MgCaS$_{2}$ (R$\bar{3}$m) by r2SCAN meta-GGA → volume per atom 20.3 Å^3/atom
AlSe (Immm) by SevenNet-l3i5 (machine-learned potential) → volume per atom 20.3 Å^3/atom